Ga2Ru4Sc3Hf3 (#139)
functional: WC
mean density of states in a window of roughly ±0.4 eV centred on E_F: 0.344 states/eV per atom

CdGeAs2 (#5)
functional: r2SCAN-L
mean density of states in a window of roughly ±0.4 eV centred on E_F: 0.201 states/eV per atom

Ir3PtRh4 (R-3m)
functional: hybrid DFT (HSE06)
mean density of states in a window of roughly ±0.4 eV centred on E_F: 0.948 states/eV per atom
G_H: 185.5 GPa
modulus of elasticity (Hill average): 469.2 GPa
elastic stiffness c11: 603.5 GPa
elastic stiffness c12: 213.7 GPa
elastic stiffness c13: 184.3 GPa

Co3LaB2 (#191)
functional: PBEsol+SOC
mean density of states in a window of roughly ±0.4 eV centred on E_F: 0.623 states/eV per atom

Sn3C2Ge (Cm)
functional: BEEF-vdW
mean density of states in a window of roughly ±0.4 eV centred on E_F: 0.106 states/eV per atom

güggenite (Cu2MgO3)
functional: DFT (r2SCAN)
mean density of states in a window of roughly ±0.4 eV centred on E_F: 0.345 states/eV per atom

PbCuSeTe (#26), fixed SnPbSeTe cell
functional: rVV10
mean density of states in a window of roughly ±0.4 eV centred on E_F: 0.789 states/eV per atom
highest phonon frequency at q = 0 for the cell used in the calculation: 204.6 cm^-1

GeSe2 (Pa-3)
functional: DFT-PBEsol
remark: doubtful
mean density of states in a window of roughly ±0.4 eV centred on E_F: 0.372 states/eV per atom

ZnMnLa6N2 (#139)
functional: DFT (LDA)
mean density of states in a window of roughly ±0.4 eV centred on E_F: 0.973 states/eV per atom
spin polarization around the Fermi energy: -13.05 %
largest local spin magnetic moment μ_spin: 3.039 μB

Co7Mn (#123)
functional: DFT (r2SCAN)
mean density of states in a window of roughly ±0.4 eV centred on E_F: 0.842 states/eV per atom
spin polarization around the Fermi energy: -61.87 %
largest local spin magnetic moment μ_spin: 3.637 μB

AuPt2Y2Ca (#107)
functional: optB88-vdW
mean density of states in a window of roughly ±0.4 eV centred on E_F: 0.563 states/eV per atom

NiPTe (#156)
functional: rVV10
mean density of states in a window of roughly ±0.4 eV centred on E_F: 0.500 states/eV per atom

ZrSe (P4/nmm)
functional: hybrid DFT (HSE06)
mean density of states in a window of roughly ±0.4 eV centred on E_F: 0.476 states/eV per atom
highest phonon frequency at q = 0 for the cell used in the calculation: 239.8 cm^-1

Ge2SSeTe2 (#156)
functional: r2SCAN+D3(BJ)
mean density of states in a window of roughly ±0.4 eV centred on E_F: 0.464 states/eV per atom

RuFe2LaSr2O9 (#164)
functional: vdW-DF-C09
mean density of states in a window of roughly ±0.4 eV centred on E_F: 0.390 states/eV per atom
spin polarization around the Fermi energy: -19.80 %
largest local spin magnetic moment μ_spin: 2.902 μB

Ag2PtPdSr2Ge4 (#21)
functional: hybrid DFT (HSE06)
mean density of states in a window of roughly ±0.4 eV centred on E_F: 0.361 states/eV per atom
G_H: 34.30 GPa
modulus of elasticity (Hill average): 89.94 GPa
highest phonon frequency at q = 0 for the cell used in the calculation: 206.3 cm^-1
SrPdAgGe2–SrPtAgGe2 mixing energy (I-4m2 endmembers as reference): -2.888 meV atom⁻¹
ν (Hill average): 0.311

HfMoGe (Pnma), +4.5% biaxial strain in the (100) plane
functional: hybrid DFT (HSE06)
mean density of states in a window of roughly ±0.4 eV centred on E_F: 0.346 states/eV per atom
E(ε) − E(0): 62.73 meV atom⁻¹
mean biaxial stress (tension positive): 12.28 GPa

NbTi2Zr3N6 (#156)
functional: DFT-PBEsol
mean density of states in a window of roughly ±0.4 eV centred on E_F: 0.383 states/eV per atom
G_H: 167.4 GPa
modulus of elasticity (Hill average): 420.0 GPa
elastic stiffness c11: 486.3 GPa
elastic stiffness c12: 158.4 GPa
elastic stiffness c13: 203.6 GPa

Pb2Si2CGe3 (#8)
functional: HISS
mean density of states in a window of roughly ±0.4 eV centred on E_F: 0.052 states/eV per atom

Cu2MoTi3 (#123)
functional: HSEsol
mean density of states in a window of roughly ±0.4 eV centred on E_F: 0.790 states/eV per atom

Zr2Ti3WC6 (P4/mmm)
functional: DFT (r2SCAN)
mean density of states in a window of roughly ±0.4 eV centred on E_F: 0.280 states/eV per atom

Ga4Au5AgCa2 (#71)
functional: r2SCAN+SOC
mean density of states in a window of roughly ±0.4 eV centred on E_F: 0.325 states/eV per atom
CaAg3Ga2–CaAu3Ga2 mixing energy (Cmmm endmembers as reference): -12.93 meV atom⁻¹

B3P2Bi (#156)
functional: DFT (LDA)
mean density of states in a window of roughly ±0.4 eV centred on E_F: 0.101 states/eV per atom

Co4Al4SiGe3 (I4mm)
functional: DFT (r2SCAN)
mean density of states in a window of roughly ±0.4 eV centred on E_F: 0.347 states/eV per atom
spin polarization around the Fermi energy: 22.24 %
highest phonon frequency at q = 0 for the cell used in the calculation: 402.5 cm^-1
largest local spin magnetic moment μ_spin: 0.641 μB